First-principles data

- gaseous ZrCl3(SMe), name: trichloro(methanethiolato)zirconium: ωB97X-D3(BJ) largest Cl-Zr-S angle 110 degrees